DFT results

Formula & Case & Functional & Remark & Shortest bond from adsorbate N to surface Rh [Å] & N-O bond length within the adsorbate [Å] \\
\hline
NO adsorbed on Rh(111) already carrying 9.9 O adatoms per square nanometre & 1.01 nm² cell & rev-vdW-DF2 & the layer rearranges into a higher form than its reference, and a lower one may exist; the search may have missed a lower arrangement of the layer & 2.06 & 1.19 \\